Compound & Space group & Functional & Formation enthalpy [eV/atom] \\
\hline
InFe2Y6 & #71 & DFT (r2SCAN) & -0.14 \\
Rb3Cm(PO4)2 & #164 & DFT (r2SCAN) & -2.72 \\
Bi4GaBa2 & #139 & r²SCAN+rVV10 & -0.56 \\
Ti13Ge3 & #25 & DFT (r2SCAN) & -0.30 \\
PdAgCs2O4 & #38 & DFT (r2SCAN) & -0.83 \\
Sn6Co6La & #191 & DFT (r2SCAN) & 0.00 \\
BaLiNaGeS4 & #82 & DFT (r2SCAN) & -1.43 \\
Ir5RhTa6 & #71 & DFT (r2SCAN) & -0.63 \\
RuV2Nb & #225 & DFT (r2SCAN) & -0.25 \\
TaCr2Te6 & #12 & r²SCAN+rVV10 & -0.39 \\
Hf2Mn12P7 & P-6 & DFT (r2SCAN) & -0.70 \\
NpNaF4 & #141 & r²SCAN+U & -3.76 \\
Pa2BiTlO8 & #82 & DFT (r2SCAN) & -2.68 \\
C30H34O2 & #2 & r²SCAN+rVV10 & -0.12 \\
iridium(III) iodide & #12 & r²SCAN+rVV10 & -0.20 \\
Au15Pd2Ca2 & #166 & DFT (r2SCAN) & -0.28 \\
CuRbH2F8 & #12 & DFT (r2SCAN) & -1.62 \\
C7H6AgI2NS & P21/c & r²SCAN+rVV10 & -0.06 \\
AlAuNb4C2 & #187 & DFT (r2SCAN) & -0.54 \\
Ga5Cu4Ca2 & #71 & DFT (r2SCAN) & -0.28 \\
VTi5Se10 & #2 & DFT (r2SCAN) & -1.30 \\
AgPd14Zr & #123 & DFT (r2SCAN) & -0.24 \\
PdFeYGe2 & #119 & DFT (r2SCAN) & -0.63 \\
Sn4Ag3Se8 & #12 & r²SCAN+rVV10 & -0.34 \\